a-SiCN:H (21 at.% H, Si46N32C26H28), one Kr atom | PBE0-D3(BJ) on r2SCAN+rVV10 geometries (remark: not checked against measurements; the glass is a bond-switching model) | activation energy for permeation, from the gas phase to the top of the easiest path through the glass (median of 5 cells): 3.23 eV
the reaction CCHCHCCHC(C)O* → CCHCHCCHCC* + O* on Rh(211) | rev-vdW-DF2 | C-O separation at the saddle point for the dissociating bond: 1.93 angstrom | modulus of the imaginary harmonic frequency of the transition structure on a rigid slab: 435 cm⁻¹ | q_ads(TS), net Bader charge: -1.61 e | ΔE_ZPE‡ for the forward reaction: -0.11 eV
bare Ru(0001), reaction Ru(EtCp)2 → C14H17Ru* + H* (by C-H scission; Ru(EtCp)2 = bis(ethylcyclopentadienyl)ruthenium) at a full inhibitor layer of methoxytrimethylsilane (bound by SiMe3(OMe) → SiC4H11O* + ½ H2; 2.5 per nm²), less one molecule per cell,, 1.57 nm² cell | r2SCAN+rVV10 | atoms-in-molecules (AIM) charge of the reacting Ru atom at the transition state: 0.08 e | atoms-in-molecules (AIM) charge of the reacting C atom at the transition state: -0.24 e | atoms-in-molecules (AIM) charge of the reacting H atom at the transition state: 0.02 e
gas-phase oxidative addition Ru(chd)(CO)2 + SiH2Cl2 → Ru(SiH2Cl)(chd)Cl(CO)2, chd: 1,3-cyclohexadiene | transition-state theory with Eckart tunneling on ωB97M-V//ωB97X-D3(BJ) (remark: this method missed its lab check on rates; part of the path wasn't followed, so the barrier may be higher; overstated, as the saddle lies below the reactants; may be far slower at low pressure) | log₁₀ reaction probability per collision (100 °C, high-pressure limit): -4.4 | log₁₀ reaction probability per collision (200 °C, high-pressure limit): -4.9 | log₁₀ reaction probability per collision (300 °C, high-pressure limit): -5.2 | log₁₀ reaction probability per collision (400 °C, high-pressure limit): -5.4